{"compound": "α-cristobalite SiO₂(101) with 4.9 single Si-OH groups per nm²", "system": "reaction O-TaCl4* + BH3 → O-TaHCl3* + BH2Cl (ligand swap with a co-reactant; following O-H* + TaCl5 → O-TaCl4* + HCl; the grafted Ta is bonded to one O and one OH of the surface), 1.63 nm² surface cell", "method": "transition-state theory on rev-vdW-DF2//r²SCAN+rVV10", "remark": "not checked against measurements; the products lie above the transition state; the saddle may be that of another motion", "base-10 logarithm of the rate constant (s⁻¹) at 300 °C, with the adsorbed state as the initial state": 5.8, "base-10 logarithm of the rate constant (s⁻¹) at 400 °C, with the adsorbed state as the initial state": 7.2}
{"compound": "Si(111), with one H on each top Si atom", "system": "etch step (*Si)SiF3 + HF(g) + H2O(g) → *SiH + H2O(g) + SiF4(g) (HF breaking the last Si-Si back bond, with H2O as the proton's relay; once the site has reacted with 2 HF), 1.15 nm² cell", "method": "transition-state theory on HSE06-D3(BJ)//r²SCAN+rVV10 with a CCSD(T) cluster correction", "remark": "r2SCAN+rVV10 missed its lab check on barriers; a lower path may exist", "base-10 logarithm of the forward rate constant in s⁻¹ at 25 °C, with the adsorbed state as the initial state": -7.2, "base-10 logarithm of the forward rate constant in s⁻¹ at 250 °C, with the adsorbed state as the initial state": 1.2, "base-10 logarithm of the forward rate constant in s⁻¹ at 600 °C, with the adsorbed state as the initial state": 5.7}